Simulation summary

crystal & system & method & remark & result \\
\hline
a-InGaZnO₄ & O atom (bonded to 1 Ga and 2 Zn at 1.82 to 1.98 Å), pristine structure from quench run 1 & r²SCAN & such values missed their lab check; a learned potential made the glass & ¹⁷O C_Q 4.79 MHz; electric field gradient asymmetry parameter 0.33 \\
amorphous Al₂O₃ with 7.2 OH/nm² & reaction O-H* + HfCl4 → O-HfCl3* + HCl (first ligand exchange), lateral cell area of 1.11 nm² & r2SCAN+rVV10 & one patch of a glass that a learned potential made; other bonds change too & product-state bond length of the newly formed Hf–O bond 2.03 Å \\
In(O₂CH)⁺ + O₂CH + 2e⁻ channel in electron ionization of gas-phase In(O₂CH)₂ & - & PBE0-D3(BJ)//ωB97X-D3(BJ) & not checked against measurements & thermochemical onset at 0 K 11.07 eV \\
rutile-type TiO₂ & (100) film strained 25% of the way to the lattice of RuO2, space group Pnn2, the ideal rutile cell's axes & PBEsol & the same calculation in r2SCAN+rVV10 missed its lab check; functionals disagree on whether it's polar; the cell is polar, so this may be a frozen ferroelectric's response; r2SCAN+rVV10 missed a lab check of how strain shifts anatase's soft mode; undoped rutile TiO2 comes out much too soft & soft-mode wavenumber along a 102 cm-1; soft phonon frequency for polarization along b 106 cm-1; soft-mode frequency ω_s in the c direction 100 cm-1; soft-mode share of the a-axis lattice permittivity 0.99; fractional soft-mode contribution to ε_ion along b 0.99; soft-mode fraction of the ionic dielectric constant along c 1 \\
amorphous In-Ga oxide (In:Ga = 1:2) & Ga atom (bonded to 5 O and 1 H; to 6 O without the defect; 1.83 Å from the defect) at an O vacancy holding two H (charge 0; as two H on metals; the missing O was bonded to 4 Ga; nearest metals Ga at 1.6 Å, Ga at 2.1 Å, Ga at 2.3 Å, Ga at 2.3 Å and Ga at 3.2 Å) & HSE06 on r2SCAN geometries & such values missed their lab check; a learned potential made the glass & quadrupole interaction constant C_Q of the ⁷¹Ga nucleus -12.0 MHz \\
Y₂Si₂O₇ (amorphous) & reaction Y-O + H2O → Y-OH + H-O of one molecule with one Y-O bond, at one representative 2.37 Å Y–O bond, attacked Y coordinated by 7 O, leaving O by 1 Si and 2 Y at 87° and 129° to that bond & PBE0-D3(BJ) on r2SCAN+rVV10 geometries & a learned potential made the glass; the attacked bond doesn't fully break & theoretical zone-center band gap of the transition-state supercell 6.91 eV; theoretical Γ-point band gap of the product supercell 6.87 eV \\
Hf₀.₅Zr₀.₅O₂:Ge (6.25 cat%) in the monoclinic P21/c phase & epitaxial constraint: polar phase (111), biaxial strain -1%, orientation of lowest energy for this phase, 1 SQS, Hf₁₅Zr₁₅Ge₂O₆₄ & r2SCAN+rVV10 & the monoclinic phase is strongly distorted & density ρ 7.816 g/cc; effective polar vibrational mode frequency 301 cm-1 \\
hydrogenated amorphous silicon nitride (SiN:H) with 20% H (modelled as Si44N62H26) & one He atom, at one cell's bottleneck, in a ring of 8 Si and 8 N atoms, centred 1.79 Å from the nearest atom of the undisturbed glass, closest contact He to H 1.99 Å & rev-vdW-DF2 on r2SCAN+rVV10 geometries & not checked against measurements; the glass is a bond-switching model & activation energy of permeability (peak of the lowest-barrier path across the glass, gas-phase reference) 0.72 eV; activation energy for diffusion, from the most stable site to the top of the easiest path through the glass 0.64 eV \\
decomposition of adsorbed Al(Me-amd)Cl to adsorbed AlCl and adsorbed Me-amd on CoAl(110) terminated by both Al and Co & Me-amd: N,N'-dimethylacetamidinate & r2SCAN+rVV10//rev-vdW-DF2 & this method puts whole depositions too far uphill; the slab's lower magnetic state isn't used & ΔE_rxn (species adsorbed separately) -0.14 eV \\
gaseous [TaCl5]2 & name: tantalum pentachloride dimer & ωB97M-V without VV10//ωB97X-D3(BJ) & not checked against measurements & isotropic static electronic polarizability 34.1 Å³ \\
Ge-doped GaAs (F-43m, 3.4×10²⁰ cm⁻³, 1.56% of Ga sites substituted) & neutral dopants arranged periodically, fixed undoped r2SCAN cell, without spin-orbit interaction & TASK on r2SCAN geometries & the same calculation in HSE06 missed its lab check; the Fermi level is uncertain; the sampled k-points may miss some valleys & Fermi energy measured from the top of the valence band 2.127 eV; upward shift of the absorption onset energy 0.637 eV \\
amorphous HfO₂ with 6.7 F atoms/nm² & C atom (bonded to 3 H and N; one of 2 alike) of intact adsorbed SiMe3(NMe2), coverage 0.84 × 10¹⁴ cm⁻² & r2SCAN ΔSCF on r2SCAN+rVV10 geometries & its lab check passed, but had no case like this; one small patch, and a learned potential made the glass; the surface is metastable, as it has a lower form & C 1s BE (vs. E_vac of the adsorbate-free surface, one-point calibration to experiment) 291.39 eV \\
Zn₂SiO₄ (amorphous) & reaction Si-O + H2O → Si-OH + H-O of one molecule with one Si-O bond, at one 1.66 Å bond picked as typical, with the attacked Si bonded to 4 O, and the leaving O to 2 Si and 1 Zn at angles of 120° and 121° to the bond, at the transition state & r2SCAN+rVV10 & a learned potential made the glass; other bonds change too; the highest of 2 saddles & leaving-group distance d(Si–O_lg) at the attacked Si 2.48 Å; Si–O distance (attacked atom to the molecule's O) 1.67 Å; distance between the O of the molecule and the transferred H 0.98 Å; O(leaving)–H(transferred) distance 2.04 Å \\
tetragonal ZrO₂ in P42/nmc with La at 6.25% and Si at 3.12% of the cation sites and O vacancies at 1.56% of the O sites for charge neutrality & σ = 0, single SQS configuration, Zr₂₉La₂SiO₆₃ & PBEsol & not checked against measurements & average high-frequency dielectric constant ε_∞ 5.45 \\
wurtzite GaN with Y on 33.3% of the cation sites & (0001) film at +1% biaxial strain, one quasi-random Ga32Y16N48 cell & r2SCAN+rVV10 & not checked against measurements & cell length a 3.432 Å; lattice parameter c 5.240 Å \\
the reaction CH3CHCHC* → CH2CHCHC* + H* on Ru(0001) & - & r2SCAN+rVV10//rev-vdW-DF2 & the same calculation in rev-vdW-DF2 missed its lab check & activation energy from the adsorbed reactant 0.37 eV \\